DFT results

formula  space group  system  method  remark  activation energy of diffusion with equilibrium vacancies, Ti-rich [eV]  activation energy of diffusion with equilibrium vacancies, Si-rich [eV]
TiSi2  Cmcm  Pt migration by the vacancy mechanism, on Ti's site, paired with a vacancy of Ti, axes a < c < b, rich limits set by the pure elements or spontaneous vacancies, ignoring other compounds  PBEsol on r²SCAN geometries  the same calculation in r2SCAN missed its lab check; diffusion in real samples may be far faster  6.58  4.56